Computed values

intergranular diffusion of N along the Σ9 (114)[1-10] symmetric tilt boundary in fcc Rh
functional: RPBE
remark: the same calculation in r2SCAN missed its lab check
ΔE_seg (reference: most stable solute site in bulk Rh, negative = segregation favored): -1.08 eV